{"formula": "ScInN2", "sg": "R-3m", "xc": "GW (G₀W₀@PBE)", "theoretical bandgap [eV]": 2.6}
{"formula": "selenium disulphide (SeS2)", "sg": "C2", "case": "biaxially strained by +1% in the (010) plane", "xc": "r2SCAN+rVV10", "theoretical bandgap [eV]": 1.7}
{"formula": "Ru2RhAgAl4", "sg": "R-3m", "xc": "GGA-PBE", "theoretical bandgap [eV]": 0.0}
{"formula": "Na2HCl", "sg": "R-3m", "case": "biaxially strained by -1% in the (10-10) plane", "xc": "HSE06@PBE", "theoretical bandgap [eV]": 5.0}
{"formula": "ordered MgS0.5Te0.5", "sg": "P3m1", "xc": "HSE06+D3(BJ)", "theoretical bandgap [eV]": 2.4}
{"formula": "CaSc2Si2", "sg": "P4mm", "xc": "HSE", "theoretical bandgap [eV]": 0.7}
{"formula": "Sn4S7Se", "sg": "R3m", "xc": "GGA-PBE", "theoretical bandgap [eV]": 1.0}
{"formula": "ordered Mg0.5Zn0.5O", "sg": "P3m1", "case": "ordering with P3m1 symmetry, 33% of pairs unlike", "xc": "HSE06@PBE", "theoretical bandgap [eV]": 3.4, "expt.": "Mg0.5Zn0.5O (alloy): band gap 4.5 eV (film, metastable solid solution)"}
{"formula": "beta-cuprous chloride", "xc": "PBE0", "theoretical bandgap [eV]": 2.3, "expt.": "CuCl (F-43m): band gap 3.4 eV (direct)"}
{"formula": "Co3Ni2Si10", "sg": "C2/m", "case": "+2% uniaxial strain along [001]", "xc": "GGA-PBE", "theoretical bandgap [eV]": 0.0}
{"formula": "rock salt lead(II) telluride", "xc": "PBEsol+SOC", "theoretical bandgap [eV]": 0.2, "expt.": "band gap 0.31 eV (direct)"}
{"formula": "ordered Sc0.25Ga0.25Al0.5N", "sg": "Pm", "case": "biaxially strained by -0.8% in the (001) plane", "xc": "HSE", "theoretical bandgap [eV]": 4.4}